Calculated properties

crystal & method & work of separation [J/m2] & minimum interfacial distance [angstrom] & interface dipole (ID) [eV] \\
\hline
PdSe (100) deposited on BAs (111)B & r²SCAN+rVV10 & 1.79 & 1.99 & 0.25 \\